DFT results

zinc-blende GaN (F-43m) by r2SCAN0 => calculated smallest valence-to-conduction band separation at the same k-point 4.12 eV; vs experiment: band gap = 3.23 eV (cubic, 300 K)
antifluorite magnesium plumbide, geometry optimized with r2SCAN by evGW0 => calculated smallest valence-to-conduction band separation at the same k-point 0.74 eV